Simulation summary

* triclinic Li3MgSc4Pt4 intermetallic (P-1, triclinic): LDA (remark: doubtful: it includes the strain energy of another functional's geometry) enthalpy of mixing ΔH_mix from the Cmcm end members MgScPt and LiScPt 1.940 meV per atom